formula  space group  system  functional  remark  result
the aqueous half-reaction [Cu(OH)(H2O)5]²⁺ + H⁺ + e⁻ ⇌ [Cu(H2O)6]²⁺  -  -  ωB97M-V/SMD//B3LYP-D4 with no outer waters  this method missed its lab check; the method's mean absolute error on like measurements is 0.49 V; a ligand is largely a radical, so the oxidation state is only formal  E° vs SHE 2.82 V
Cu2O(100) with 5.6 bridging OH per nm² (a model of copper's native oxide)  -  reaction O-H* + Hf(NO3)4 → O-Hf(NO3)3* + HNO3, 1.43 nm² cell, gas at 10 Pa  transition-state theory on rev-vdW-DF2//r2SCAN+rVV10  this method missed its lab check on sticking probabilities  log10(net TOF / s⁻¹) at 150 °C, without competing reactions 4.1; log10(net TOF / s⁻¹) at 250 °C, without competing reactions 4.0; log10(net TOF / s⁻¹) at 350 °C, without competing reactions 4.0; log10(net TOF / s⁻¹) at 450 °C, without competing reactions 3.7
gaseous InMe2Cl  -  name: chlorodimethylindium  ωB97X-D3(BJ)  -  ZPE 1.977 eV
Ta(NH)F₄ adsorbed on the N-terminated (101̄1) surface of ε-TaN  -  -  rev-vdW-DF2  some starts fell apart, so it may be short-lived  intramolecular N–H bond length of the adsorbed species 1.03 angstrom
gas-phase dissociative ionization e⁻ + Si(nPr)F2 → SiF2 + nPr⁺ (rearranged) + 2 e⁻  -  -  B2GP-PLYP-D3(BJ)//ωB97X-D3(BJ)  not checked against measurements  0 K thermochemical limit for the reaction 8.83 eV
bare TiN(100) slab  -  reaction Mo(MeCp)(CO)2(NO) → O* + C8H7MoNO2* (Mo(MeCp)(CO)2(NO) = dicarbonyl(methylcyclopentadienyl)(nitrosyl)molybdenum) at a full inhibitor layer of acetic acid (bound by AcOH → C2H3O2* + ½ H2; 5.6 per nm²), less one molecule per cell,, cell footprint 1.78 nm², gas pressure set to 10 Pa  transition-state theory on rev-vdW-DF2//r2SCAN+rVV10  not checked against measurements; with estimated vibrations  decadic logarithm of the reaction probability per incident molecule at 250 °C -4.4
an O vacancy with added S near the interface of amorphous HfO2 on amorphous In2O3  -  2.0 Å into the amorphous HfO2 from interface 1  hybrid DFT (HSE06)  one site in one model; a lower structure may be missing; not checked against measurements  binding energy of S relative to a free S atom (positive if bound), Fermi level at the VBM of amorphous In₂O₃ 6.50 eV; E_bind of S (isolated-atom reference, positive = stable against loss of the atom), EF at mid-gap of amorphous In₂O₃ 4.46 eV
OH-terminated m-HfO₂(1̄11) (terminal OH: 2.3 nm⁻², bridging OH: 2.3 nm⁻²)  -  Hf atom (in Br2Hf; bonded to 2 Br, and to 3 O of the surface) of the adsorbed product of the step O-H* + O-HfBr3* → (O)2HfBr2* + HBr (earlier: HfBr4 binds at O-H and loses Br as HBr), adsorbed at an areal density of 0.76/nm²  r2SCAN+rVV10  the product may have lower forms  d_min(Hf–Br) 2.50 angstrom; longest Hf–Br bond 2.72 angstrom; shortest Hf–O bond length to the surface 1.88 angstrom; maximum bond length r_max(Hf–O_surf) 2.13 angstrom; height relative to the topmost heavy atom of the surface before adsorption 0.5 angstrom
the gas-phase reaction SiCl3(NEt2) → SiCl3(NHEt) + C2H4  -  -  transition-state theory on ωB97M-V//PBE0-D3(BJ)  not checked against measurements  log10 k∞ (s⁻¹) at 200 °C -20.7; log10 k∞ (s⁻¹) at 300 °C -14.7; log10 k∞ (s⁻¹) at 400 °C -10.4
gas-phase dissociative ionization e⁻ + CF3C≡CH → CF3⁺ + C2H + 2 e⁻  -  parent molecule: 3,3,3-trifluoropropyne  PBE0-D3(BJ)//ωB97X-D3(BJ)  -  0 K thermochemical limit for the reaction 14.38 eV
gas-phase dissociative electron attachment e⁻ + Ir(thd) → Ir⁻ + thd  -  thd: 2,2,6,6-tetramethyl-3,5-heptanedionato  PBE0-D3(BJ)//ωB97X-D3(BJ)  not checked against measurements  0 K thermochemical limit for the reaction 1.84 eV
amorphous In-Ga oxide (In:Ga = 3:1)  -  In atom (neighbours O at 2.07, 2.07, 2.12, 2.18 and 2.34 Å; nearest metal In at 3.08 Å; 3.35 Å from the defect) at interstitial H (charge +1; as a hydroxyl; nearest metals Ga at 2.3 Å, In at 2.6 Å, In at 2.8 Å, In at 3.0 Å and In at 3.0 Å)  r2SCAN ΔSCF  not checked against measurements; a learned potential made the glass; without the cell's charged background, about 0.2 eV higher per unit of positive charge  EB(In 3d) − ⟨EB(In 3d, defect-free film)⟩ 0.15 eV
low-cristobalite SiO₂ (101) facet terminated by single silanols at 4.9/nm²  -  surface O atom (bonded to H and Si, and to Zr of the adsorbate; level with the adsorbate-free surface's top heavy atom) beside the adsorbed product of the step O-Zr(NMe2)3* + NH3 → O-Zr(NH2)(NMe2)2* + HNMe2 (earlier: Zr(NMe2)4 binds at O-H and loses NMe2 as HNMe2), adsorbed at an areal density of 0.61/nm²  PBEsol ΔSCF on r2SCAN+rVV10 geometries  its lab check passed, but had no case like this; the product may have lower forms  O 1s core ionization energy (relative to the vacuum level of the surface with no adsorbate, calibrated using one experimental peak) 538.84 eV; O 1s BE shift from the substrate signal 0.90 eV
Li₂CdGe  Fm3̄m  crystal structure from r2SCAN  r2SCAN + Boltzmann transport with a constant mean free path  this method missed its lab check; the lattice has imaginary phonons at 295 K in one or more functionals; the mean Hall coefficient's sign depends on the scattering that is assumed; the bands' parts of the mean Hall coefficient nearly cancel, so unequal scattering could change even its sign  ordinary RH (295 K, B → 0) 1.05 ×10⁻¹⁰ m³/C
a-InGaZnO₄ model prepared by cooling at 270 K/ps  -  O atom (bonded to 1 In and 2 Ga; 2.72 Å from the defect) at an O vacancy (charge 0; the missing O was bonded to 3 In and 1 Ga; nearest metals In at 1.5 Å, In at 2.1 Å, In at 2.4 Å, Ga at 2.8 Å and In at 3.7 Å)  LAK on r2SCAN geometries  such values missed their lab check; a learned potential made the glass  ¹⁷O quadrupole coupling constant (C_Q) 6.11 MHz
α-Al₂O₃  R3̄c  aluminum-site carbon, neutral charge state, 1 unpaired electron, off-center C, directionally averaged  PBEsol (partly with r2SCAN force constants) + T-matrix and Boltzmann transport  the same calculation in r2SCAN missed its lab check; leaves out scattering by the defect's spin or reorientation  n_defect for a 10% reduction in κL at room temperature 5.4e+19 cm⁻³
Ru₂Si  Pnma  0.2 at% Si above stoichiometry  RPBE + dilute-defect thermodynamics  the same calculation in r2SCAN missed its lab check on diffusion in compounds  effective activation energy for diffusion via Ru vacancies along the b axis at 300 °C (formation + migration) 2.45 eV; effective activation energy for diffusion via Si vacancies along the b axis at 300 °C (formation + migration) 4.67 eV; sum of effective formation and migration energies for Ru interstitial diffusion along b at 300 °C 4.62 eV
Gd-doped tetragonal (P42/nmc) HfO₂ with Gd on 6.25% of cation sites and compensating vacancies on 1.56% of O sites  -  polar-phase (001) in-plane lattice, ε∥ = 0%, this phase in its lowest-energy epitaxial orientation, single quasirandom Hf₃₀Gd₂O₆₃ supercell  DFT-LDA  not checked against measurements; the tetragonal cell is distorted, and is tetragonal only on average  mean high-frequency relative permittivity 5.09
CoSi  P2₁3  silicon-site rhodium  RPBE  not checked against measurements; it's magnetic in only some functionals  formation energy above that of the most favorable Rh site, at the Co-rich extreme where the formation energy of a native defect falls to zero 0.45 eV; formation energy above that of the most favorable Rh site, at the Si-rich extreme where the formation energy of a native defect falls to zero 3.90 eV; formation energy above that of the most favorable Rh site, for chemical potentials at the middle of their allowed range 2.18 eV
In-Ga-O in the amorphous phase (In:Ga at. ratio 2:1)  -  O atom (bonded to 3 In and 1 Ga; 2.71 Å from the defect) at interstitial H (charge -1; as H on metal; nearest metals Ga at 1.5 Å, Ga at 2.6 Å, Ga at 2.9 Å, In at 2.9 Å and In at 3.3 Å)  HSE06 on r2SCAN geometries  such values missed their lab check; a learned potential made the glass; usually not the lowest form at this charge; includes a lasting rearrangement of the glass  ¹⁷O quadrupole coupling constant (C_Q) 2.06 MHz
amorphous In-Ga-Zn-O (In:Ga:Zn = 1:2:1)  -  O atom (bonded to 2 In, 1 Ga and 1 Zn; 3.97 Å from the defect) at interstitial H (charge -1; as a hydroxyl; nearest metals Ga at 2.5 Å, Ga at 2.6 Å, Ga at 2.6 Å, In at 2.7 Å and Ga at 3.4 Å)  LAK on r2SCAN geometries  such values missed their lab check; a learned potential made the glass; metals trap two of the electrons, and in HSE06 such forms are almost never as stable as charge +1; includes a lasting rearrangement of the glass  ¹⁷O quadrupole coupling constant (C_Q) -2.42 MHz
gas-phase ion-pair formation e⁻ + Al(vinyl)Cl → Al(vinyl)⁺ + Cl⁻ + e⁻  -  -  B2GP-PLYP-D3(BJ)//ωB97X-D3(BJ)  not checked against measurements  0 K thermochemical limit for the reaction 7.81 eV
PdAl  P213  Al on Pd's site  RPBE + dilute-defect thermodynamics with r2SCAN vibrations  not checked against measurements  log10 ceq (per lattice site) at 400 °C, stoichiometric composition -9.9; log10 of the equilibrium defect concentration per lattice site at 400 °C with 0.2 at.% excess Al -2.7; log10 of the equilibrium defect concentration per lattice site at 400 °C with 0.2 at.% excess Pd -17.1
Sr–Nb pair (neutral atoms, isolated)  -  b = 0 trajectory on the lowest electronic state found, as a function of relative translational energy  scalar-relativistic MP2  not checked against measurements  r_min(E = 3000 eV) 0.4641 angstrom